Task: estimate the MACE-MPA-0 (machine-learned potential) result for tetragonal ordered In$_{0.5}$Al$_{0.5}$BSb$_{2}$ (space group I-42m) (remark: doubtful: it relaxed to a cell whose proportions differ from the given one's by over 8%).
Answer: volume 24.7 Å³/atom

Q: What does HSE06 hybrid DFT give for trigonal Ta$_{3}$Co$_{2}$Mo$_{4}$ (space group P-3m1)?
A: The volume is 15.7 Å³/atom.